Calculated properties

When the reaction O-Si(OEt)3* + O3 → O-Si(OEt)2(OCHMe-OOOH)* (oxidant's insertion; following O-H* + Si(OEt)4 → O-Si(OEt)3* + EtOH; the grafted Si is bonded to one O of the surface) on silanol-terminated SiO₂(101) in the α-cristobalite structure, αOH = 4.9 OH/nm² (single silanols only) (1.63 nm² cell) is calculated with transition-state theory on rev-vdW-DF2//r²SCAN+rVV10 (remark: not checked against measurements; one determinant describes ozone poorly), the log10 of the rate of crossing the barrier in s⁻¹ (from the gas at 1 Torr, per free site, 100 °C) is -0.2, the log10 of the rate of crossing the barrier in s⁻¹ (from the gas at 1 Torr, per free site, 200 °C) is 0.3, the log10 of the rate of crossing the barrier in s⁻¹ (from the gas at 1 Torr, per free site, 300 °C) is 0.7, the log10 of the rate of crossing the barrier in s⁻¹ (from the gas at 1 Torr, per free site, 400 °C) is 1.1, the log10 of the rate constant of crossing the barrier in s⁻¹ (from the adsorbed state, 100 °C) is 6.2 and the log10 of the rate constant of crossing the barrier in s⁻¹ (from the adsorbed state, 200 °C) is 7.4.